At the r2SCAN meta-GGA level, TiNbN₂ (space group P4/mmm, #123) shows a calculated E_g of 0.00 eV.